Computed values

fluorinated (-111) facet of m-HfO2 (θ_F = 18.3 nm⁻²), surface Hf atom (bonded to 3 O and 4 F, and to O of the adsorbate; 2.2 Å below the adsorbate-free surface's top heavy atom) beside intact adsorbed dicobalt hexacarbonyl tert-butylacetylene, surface coverage 0.76 nm⁻² / r²SCAN ΔSCF on r²SCAN+rVV10 geometries (remark: its lab check passed, but had no case like this; the surface is metastable, as it has a lower form; a bond of the surface opens; less sure for a transition metal in a compound) / initial-state part of BE(Hf 4f7/2) − BE(substrate Hf 4f7/2) 0.82 eV